Calculated properties

triclinic Fe5Ti2WO12 (iron titanium tungsten oxide) (P1); r²SCAN+U; elastic shear modulus: 67 GPa; E: 179 GPa
Hg2In4O2SeS4Cl2 (Pm); r²SCAN+rVV10 with the gap of HSE06, with independent particles; Im(ñ) of the film at 193 nm: 1.22; Re(ñ) of the film at 193 nm: 2.21